GeSi7C7Sn (Cm), neutral antisite Si on the C sublattice (Si_C) (site 2 of 7), 48-site supercell, all Δμ = 0 relative to the elemental phases | HSE06 (remark: doubtful: it includes the strain energy of another functional's geometry) | defect formation enthalpy ΔHf: 2.94 eV
TiMg4SiO8 (C2/m), neutral vacancy on the Mg sublattice (V_Mg) (6-fold site), 28-atom supercell | HSE06 | calculated largest gap near EF: 2.143 eV | calculated HOMO-LUMO gap: 0.934 eV | total magnetization of the cell: 2 Bohr magnetons | largest atomic spin magnetic moment: 0.599 Bohr magnetons